First-principles data

Experiment gives TaRu (P4/mmm) a density of 14.83 g/cm³ (L1_0).
Task: estimate the r²SCAN result for TaRu (space group P4/mmm).
Answer: calculated density 14.89 g/cm^3, E_coh 7.48 eV per atom and DOS at the Fermi level 0.919 per eV per atom

Q: What does r2SCAN+rVV10 give for AlN (space group Fm-3m)?
A: The average electron effective mass is 0.43 m₀.

Q: What does r2SCAN+rVV10 give for a (010)-oriented surface of ordered Cs2Mg0.75Cd2.25TeS3 (space group Pc)?
A: The surface energy per unit area is 0.5 J m-2.

Q: What does r2SCAN+rVV10, for its lowest face give for Bi6Cl5CuS19Zr6 (space group P2_1/m)?
A: The surface energy is 0.22 J m-2 and the ionisation energy (IE) for this crystal face is 5.46 eV.

Task: estimate the r²SCAN result for AlBe4Ir (space group F-43m).
Answer: net magnetization 0.0 μB/atom

Task: estimate the r²SCAN result for RbS4Zr2 (space group P2_1/m).
Answer: calculated density 3.46 g/cm^3, signed distance to the hull of all other phases (positive above) -30 meV atom⁻¹, E_coh 5.28 eV per atom and DOS at the Fermi level 0.37 per eV per atom

Q: What does HSE06 give for GdI4Na (space group P2/c)?
A: The calculated direct gap E_g^dir is 3.98 eV.

Task: estimate the r²SCAN result for Ca2H2O2PtS2 (space group C2/m).
Answer: atomic volume 15 Å3/atom

Task: estimate the DD-r2SCANH with spin-orbit coupling result for LiTaWO6 (space group R3).
Answer: calculated electronic band gap 4.9 eV

Task: estimate the r²SCAN result for Hf4Co7Sn4 (space group P-43m).
Answer: net magnetization 0.4 μB/atom

Q: What does r²SCAN give for a (031)-oriented surface of HgO3Zn2 (space group Fdd2)?
A: The surface energy per unit area is 0.8 J m-2.

Task: estimate the r2SCAN+rVV10 result for ordered CsTaTe1.5Se1.5 (space group P3m1).
Answer: enthalpy of formation -0.9 eV per atom

Task: estimate the HSE06+D3 result for B2F12Hg3 (space group R-3).
Answer: calculated electronic band gap 3.7 eV

Q: What does r²SCAN give for a (111)-oriented surface of CdGa3GeY2 (space group Cmcm)?
A: The WF is 4.0 eV.

Q: What does r²SCAN give for a (100)-oriented surface of FNaO4Sr4 (space group I4/m)?
A: The surface energy per unit area is 0.7 J m-2.

Task: estimate the r²SCAN result for a (11-20)-oriented surface of NiAs-type BiPt (space group P6_3/mmc).
Answer: WF 4.4 eV